DFT results

1. InGaZnO4 quenched into the amorphous state at 270 K ps⁻¹, O atom (bonded to 1 In, 1 Ga and 2 Zn; 3.59 Å from the defect) at an O vacancy (charge 0; the missing O was bonded to 2 In and 1 Ga; nearest metals In at 1.7 Å, In at 2.1 Å, Ga at 2.4 Å, Ga at 3.1 Å and Ga at 3.4 Å): HSE06 on r²SCAN geometries (remark: such values missed their lab check; a learned potential made the glass; the structure isn't a minimum in HSE06) oxygen-17 quadrupolar coupling C_Q 4.52 MHz